First-principles data

[optB88-vdW on rev-vdW-DF2 geometries] bare (1-102) surface of α-Al2O3, ordered monolayer of the carboxylic acid C9H18O2 (R-COOH → RCOO* + H*, R = octyl, H* on a surface anion) (remark: not checked against measurements; a small difference, which magnifies errors): incremental reaction energy per added molecule (2.74 → 4.11 nm⁻², negative if exothermic) = -4.3 eV